Formula & Method & Remark & VBO (β-Al0.5In0.5GaO3 − β-(In0.125Ga0.875)2O3) [eV] \\
\hline
β-Al0.5In0.5GaO3/β-(In0.125Ga0.875)2O3 interface, coherently strained to (010)-oriented β-(In0.125Ga0.875)2O3 & a dielectric-dependent hybrid with spin–orbit coupling & this method failed a lab check: barrier for holes & 0.213 \\